First-principles data

compound & case & theory & remark & zero-point energy correction [eV] & lowest normal-mode frequency (harmonic) [cm⁻¹] & highest harmonic vibrational frequency [cm⁻¹] \\
\hline
gaseous C2HF3⁻ & doublet, anion of: trifluoroethylene & ωB97X-D3(BJ) & the ion is at best metastable & 0.694 & 138 & 3122 \\